According to HSE06 on r2SCAN geometries, an O atom (bonded to 2 Ga at 1.76 to 1.79 Å) in amorphous InGaZnO4 of low density (5.24 g/cm³) (defect-free, quenched sample 3) (remark: such values missed their lab check; a learned potential made the glass) has an electric quadrupole coupling constant C_Q of the O-17 nucleus of -5.69 MHz.